First-principles data

Calculations on Ti2OsAl (space group Pmma) with r2SCAN meta-GGA yield a ΔE_f of -0.57 eV per atom.